r2SCAN on HSE06 geometries gives a complex of the O interstitial and a Be atom occupying a Si lattice site in 4H-silicon carbide (4H polytype, charge -1, spin 1/2, on the quasi-cubic site of Si, about Cs symmetry, nucleus: C with 4 Si at 1.85 to 1.90 Å, 2.82 Å from the atom with the most spin, mean of 2 alike) an atomic spin population (Voronoi partitioning) of 0.021 electrons.
HSE06-D3//r2SCAN+rVV10 gives Hf(NMe2)4 adsorbed on InP(100)-(2×2), ending in P dimers with one H each (coverage 0.72 per nm², intact) (remark: not checked against measurements) an E_slab+ads − E_slab − E_ads,free of -1.22 eV.
r2SCAN+rVV10 predicts that a Si dangling bond with two Ge back bonds and one Si back bond near the interface between a HfO2/SiO2 stack and Si0.75Ge0.25(001) strained to the Si lattice constant (0.6 Å into the Si0.75Ge0.25 from interface 4, the lower (001) face of Si0.75Ge0.25 against SiO2, total charge 0, reaction: Si-H + H2O → Si-OH + H2) (remark: one path at one site in one model; not checked against measurements) has an activation energy of the forward reaction of 1.54 eV, a back-reaction barrier, Eb,rev of 1.71 eV and an energy difference between final and initial states, E_f − Ei of -0.17 eV.
HSE06 on r2SCAN geometries predicts that an In atom (bonded to 5 O; to 6 O without the defect; 2.90 Å from the defect) at an O vacancy holding one H (charge +1; as H on metal; the missing O was bonded to 4 In; nearest metals In at 2.1 Å, In at 2.1 Å, In at 2.5 Å, In at 2.9 Å and Zn at 3.7 Å) in amorphous InGaZnO_x (In/Ga/Zn molar ratio 10/1/1) (remark: such values missed their lab check, which had only other elements; a learned potential made the glass; the sign means little, as η is near 1) has a C_Q (e²qQ/h) of ¹¹⁵In of -160 MHz.
r2SCAN+rVV10 gives a C dangling bond (backed by three Si, a C adatom over a second-layer C) near the interface of SiO2 on the polar faces of 4H-SiC (model 2) (0.5 Å into the amorphous SiO2 from interface 1, the Si face, (0001), of 4H-SiC against SiO2, total charge 0, reaction: C• + H2 → C-H + H) (remark: one path at one site in one model; the same calculation in HSE06 missed its lab check) an E(separated products) − E(separated reactants) of 0.02 eV.
r²SCAN predicts that a single interstitial Ru atom in a-As2Se3 (charge 0, mean over cells) (remark: not checked against measurements; a learned potential made the glass; the guest binds to a flaw of the glass in some cells; a lower path may be missing) has an effective migration barrier over 10 Å, measured from the lowest site of 2.57 eV.
r2SCAN+rVV10//rev-vdW-DF2 gives NH2NH adsorbed on Mo(321) precovered with 1.2 PhEt per nm² (1.67 nm² cell, PhEt: ethylbenzene) (remark: the same calculation in rev-vdW-DF2 missed its lab check on clean surfaces; the clean surface's cell may differ in width) a change in E_ads with respect to the pristine surface (positive = less strongly bound) of 0.11 eV.
HSE predicts that a complex of a substitutional Te atom and a substitutional Se atom in diamond cubic silicon (net spin 1 μB at charge +1 and 0 μB at charge 0) (remark: depends on the cell's size; such energies were too low in their lab check) has a vertical luminescence energy for conduction-band electron capture, initial defect charge +1 of 0.08 eV, a vertical photoionization energy for electron emission from charge state 0 of 0.11 eV, a vertical emission energy for radiative capture of a hole by the defect in charge state 0 of 1.03 eV and an E_opt (vertical), hole photoionization to the valence band from charge +1 of 1.06 eV.
r2SCAN+rVV10//rev-vdW-DF2 gives the reaction CoO(EtCp)* → Co(EtCp)* + O* on Co(0001) (remark: this method puts whole depositions too far uphill) a ΔE_rxn (species adsorbed separately) of 0.12 eV.
r2SCAN+rVV10 predicts that Zn-Ti co-doped wurtzite GaN with 8.33% Zn and 8.33% Ti on the cation sites ((0001) film at +2% biaxial strain, one quasi-random Ga40Zn4Ti4N48 cell, lowest unconstrained path found for polarization reversal in 48 formula units) has a volume per cation at the transition state of 23.81 Å^3, a c/a ratio at the transition state of 1.588 and a computed Eg (at the transition state) of 1.86 eV.
harmonic transition-state theory on RPBE//rev-vdW-DF2 predicts that the reaction Cu(dmap)2* → Cu(CH3N(CH3)CH2C(CH3)O)(dmap)* + H* on Al-terminated θ-CuAl2(001) precovered with 16.4 H per nm² (1.83 nm² cell, dmap: 1-dimethylamino-2-propoxide) (remark: the surface itself rearranges; a bond is so stretched that an adsorbate may be little more than its pieces; the layer rearranges into a higher form than its reference, and a lower one may exist; an adsorbed state may be short-lived; it may split as it lands; the saddle has no imaginary mode on a rigid slab; may include a further rebuilding of the surface; may be too fast, as any rise to the separated fragments isn't counted) has a log10(k1/s⁻¹), forward step, T = 200 °C of -7.6, a log10(k1/s⁻¹), forward step, T = 300 °C of -4.0 and a log10(k1/s⁻¹), forward step, T = 400 °C of -1.5.
B2GP-PLYP-D3(BJ)//ωB97X-D3(BJ) predicts that the gas-phase dissociation Cr(CO)4(SMe2) → Cr(CO)3(SMe2) + CO (remark: not checked against measurements) has a ΔE_diss(0 K) of 1.92 eV.
DFT-LDA predicts that BaZrO3 perovskite (2 Gd_Ba + 1 Ba vacancy per 8 f.u.) (lowest arrangement found, stress-free, space group Pmm2, pseudocubic axes a ≤ b ≤ c) (remark: not checked against measurements; includes local shifts around the defects) has a mean Zr polar displacement along the a axis of 0.086 angstrom, an average b-axis polar displacement of zirconium atoms of 0.000 angstrom, a polar displacement parallel to c averaged over zirconium sites of 0.000 angstrom and an ionic polarization calculated from formal charges of 19.7 μC/cm².
PBEsol on HSE06 geometries predicts that a complex of a Si atom occupying an Al lattice site and a Hf atom occupying an Al lattice site in wurtzite aluminum nitride (space group P63mc) (charge -1, spin 1/2, about Cs symmetry, nucleus: Al with 4 N at 1.86 to 1.89 Å, 3.36 Å from the atom with the most spin, mean of 2 alike) (remark: the isotropic part lacks core polarization) has an isotropic ²⁷Al HFCC of 26.8 MHz and a b(²⁷Al) = (A∥ − A_iso)/2 of 1.36 MHz.
transition-state theory on r2SCAN+rVV10 with rev-vdW-DF2's prefactor gives an isolated B adatom on the clean, Ti-terminated TiN(111) surface (remark: this method missed its lab check on barriers; the program warned about an electronic state; the slab's magnetism may be an artefact) a site-to-site jump frequency per path along the easiest direction at 25 °C of 0.80 s⁻¹, a site-to-site jump frequency per path along the easiest direction at 100 °C of 350 s⁻¹, a site-to-site jump frequency per path along the easiest direction at 250 °C of 370000 s⁻¹ and a site-to-site jump frequency per path along the easiest direction at 400 °C of 1.8e+07 s⁻¹.
TASK gives interstitial O near the interface of Al2O3 on As-terminated In0.5Ga0.5As(001) (0.0 Å into the amorphous Al2O3 from interface 1, the upper As-terminated (001) face of In0.5Ga0.5As against Al2O3, bonded to 2 Al + 1 Ga at charge 0, bonded to 2 Al at charge -2) (remark: one site in one model; one charge is only metastable; the defect moves or rebonds away from this site; the same calculation in HSE06 missed its lab check) an Et − Ev (0/-2), In0.5Ga0.5As of 0.92 eV.
harmonic transition-state theory on rev-vdW-DF2 gives NiCl2* → NiCl* + Cl* on Al/Ni-terminated NiAl(110) with 7.5 preadsorbed CH3 per nm² (0.94 nm² cell) (remark: this method missed its lab check on clean surfaces' barriers; the layer rearranges into a lower form than its reference; an adsorbed state may be short-lived; the layer has a lower arrangement that the search missed; the saddle has no imaginary mode on a rigid slab; the layer rearranges into a higher form than its reference, and a lower one may exist; the barrier may be too low, as DFT didn't follow the whole path) a log10 of the reverse reaction rate per site in s⁻¹ at unit coverages and 300 °C of -0.6.
r²SCAN gives Ge-substituted α-Ga2O3 (R-3c, 1.56% Ge on the Ga site, 6.5×10²⁰ cm⁻³) (periodic array of neutral dopants, at the undoped r2SCAN lattice) (remark: not checked against measurements) a Δ_SOC(EF − EC) for the undoped host with rigid bands at the same electron concentration n of 0.000 eV.
r²SCAN predicts that a Ga atom (bonded to 4 O; 3.15 Å from the defect) at an O vacancy with one H 3.7 Å away (charge -1; as H on metal; the missing O was bonded to 1 Ga and 3 Zn; the metals nearest to the vacant site are Ga at 1.3 Å, Ga at 1.7 Å, Zn at 2.3 Å, Zn at 3.3 Å and Zn at 3.4 Å) in amorphous InGaZnO_x (In/Ga/Zn molar ratio 1/3/6) (remark: such values missed their lab check; a learned potential made the glass; metals trap two of the electrons, and in HSE06 such forms are almost never as stable as charge +1) has a quadrupole interaction constant C_Q of the ⁷¹Ga nucleus of 15.6 MHz and an asymmetry ηQ of the quadrupole coupling tensor of 0.69.
ωB97M-V/SMD//B3LYP-D4 predicts that Si–H oxidation in SiH(GeH3)2–H (SiGe model cluster) by ClO⁻(aq) (3 further explicit waters, etchant at 1 mol/L, multistep oxidation) (remark: this method missed its lab check; only the oxidant's O transfer was searched, and its Cl transfer may be much faster) has a gas-phase electronic energy component of the Gibbs free energy of activation at 25 °C of -16.9 kJ mol⁻¹, a ΔΔG‡_solv (continuum model, 25 °C) of 58.8 kJ mol⁻¹, a ZPE correction to the activation free energy at 25 °C of 3.9 kJ mol⁻¹, a thermal correction to ΔH‡ at 25 °C (ZPE not included) of -0.3 kJ mol⁻¹ and an entropic component of the activation free energy (−TΔS, 25 °C) of 54.9 kJ mol⁻¹.
DD-PBE0 on HSE06 geometries predicts that Cl on O's site next to Mg on Zr's site in monoclinic ZrO2 (space group P21/c) (charge -2, spin 1/2, on the O site with 3 Zr at a mean 2.09 Å, about C1 symmetry, nucleus: Zr with 7 O at 2.04 to 2.30 Å, 5.63 Å from the atom with the most spin) (remark: hardly checked against measurements for such a metal; much of the isotropic part may be the PAW potential's error; the isotropic part is numerically unsure by about 3 MHz; the orbital term is left out, and may be large; the isotropic part lacks core polarization) has an isotropic ⁹¹Zr HFCC of -6.36 MHz.
r²SCAN predicts that NbC (space group Fm-3m) (in shear on (110) along [1-10], other stresses relaxed) (remark: past the first instability in r2SCAN) has a min. Nb-C distance at max. stress (neighbors defined at zero strain) of 2.11 angstrom and a longest Nb-C distance at maximum stress among pairs that are neighbours in the undeformed lattice of 2.56 angstrom.
HSE06 ΔSCF on r2SCAN geometries predicts that a complex of a N atom occupying an O lattice site and an Al atom occupying a La lattice site in A-type lanthanum(III) oxide (charge -1, on the O site with 4 La at 2.37 to 2.45 Å, atom: Al with 3 O at 1.82 to 1.85 Å, 1 N at 1.86 Å and 1 La at 3.20 Å, part of the defect) (remark: such values missed their lab check, which had only other elements) has an Al 2p core-level binding energy shift relative to substitutional Al on the La site in charge state 0 of -0.57 eV.
BEEF-vdW on rev-vdW-DF2 geometries gives an ordered monolayer of the phosphonic acid C7H9O3P (R-PO(OH)2 → RPO3H* + H*, R = benzyl, H* on a surface anion) on pristine (101) face of TiO2 in the anatase structure (remark: not checked against measurements; a small difference, which magnifies errors; at one density or more, protons moved, so the layer isn't quite the equation's product) a differential reaction energy per molecule from 2.58 to 3.45 molecules/nm² (negative = favorable) of -2.0 eV and a differential reaction energy per molecule from 3.45 to 5.17 molecules/nm² (negative = favorable) of 0.7 eV.
r²SCAN gives a complex of a Ge atom occupying an Al lattice site and a C atom occupying an Al lattice site in α-aluminium oxide (space group R-3c) (charge 0) a mean Bader charge on the 3 O atoms in the lower-valued of 2 groups at 1.9 Å from the defect centre of -1.53 e, an O Bader charge averaged over 3 atoms of the type with the higher signed value among 2 types 1.9 Å from the defect center of -1.40 e, a Bader charge of one Al atom 2.6 Å from the defect center of 2.52 e, an O Bader charge averaged over 3 atoms located 3.6 Å from the center of the defect of -1.56 e, a Bader charge of one Al atom 3.9 Å from the defect center of 2.51 e and an O Bader charge averaged over 3 atoms located 3.9 Å from the center of the defect of -1.68 e.
r2SCAN+rVV10 gives a surface Hf atom (bonded to 6 O, and to N of the adsorbate; 1.5 Å below the adsorbate-free surface's top heavy atom; one of 2 alike) beside the adsorbed product of the step O-H* + W(NtBu)2(NMe2)2 → O-W(NtBu)2(NMe2)* + HNMe2 on hydroxylated (-111) surface of monoclinic HfO2 with 2.3 terminal and 2.3 bridging OH groups per nm² (coverage 0.76 per nm²) (remark: the product may have lower forms) a minimum Hf–O bond length of 2.05 angstrom, a longest Hf–O bond length of 2.22 angstrom and a Hf–N(ads) bond length of 2.29 angstrom.
r²SCAN gives a Sc atom occupying a Zn lattice site in cubic zinc(II) selenide a Bader charge of the Sc atom in charge state +1 of 1.79 e.
HSE gives V_As near the In0.5Ga0.5P/GaAs(001) interface, with the In0.5Ga0.5P pseudomorphic (7.7 Å into the GaAs from interface 1, at a site bonded to 4 Ga) (remark: one site in one model; the defect moves or rebonds away from this site; not converged with the cell's size; this method missed its lab check) a U_eff (q = -1) of 0.56 eV and a U_eff (q = -2) of -0.46 eV.
PBEsol on r2SCAN geometries predicts that interstitial Ge diffusion in dimolybdenum nitride (space group I41/amd) (remark: not checked against measurements; the host's order may not be its lowest; the perfect host can distort, which makes this less sure; a lower, disordered structure isn't counted) has an activation energy for migration within the (001) plane of 2.26 eV, a migration barrier in all three dimensions of 2.75 eV and a formation energy of the highest transition state for Ge migration, referenced to bulk Ge of 6.13 eV.
HSE gives Sr on Al's site in a stack of amorphous Al2O3 between Mo(110) electrodes with 6.2 more O per nm² (2.4 Å from the electrode's outer plane at interface 1, at a site bonded to 5 O, 8.9×10¹³ per cm²) (remark: one site in one model; only its sign was checked against measurements) a Δφbn (positive if EWF rises) of 0.34 eV.
HSE predicts that a complex of a Ca vacancy and a La atom occupying a Ca lattice site in cubic calcium fluoride (in its lowest form at each charge) (remark: not checked against measurements) has a relaxation volume in charge state 0 of 16.1 Å^3.
G0W0@ωB97X-D3(BJ)//ωB97X-D3(BJ) gives gaseous OsS (name: osmium monosulfide) (remark: not checked against measurements) an electron binding energy of occupied level 7, numbered downward from the highest with degenerate levels taken together of 12.2 eV, an electron binding energy of occupied level 8, numbered downward from the highest with degenerate levels taken together of 12.5 eV, an electron binding energy of occupied level 9, numbered downward from the highest with degenerate levels taken together of 20.4 eV and an electron binding energy of occupied level 10, numbered downward from the highest with degenerate levels taken together of 21.2 eV.